Calculated properties

- near-interface Si-O bond in nitrided SiO2 on Si(001), 0.9 Å into the amorphous SiO2 from interface 1, total charge 0, reaction: among the atoms of Si-O + HF, a step that breaks F-H and forms Si-F and O-H: r²SCAN+rVV10 (remark: one path at one site in one model; not checked against measurements) energy of the initial state with respect to the neutral site plus free HF -0.42 eV, final-state energy relative to the isolated neutral site and gas-phase HF 0.58 eV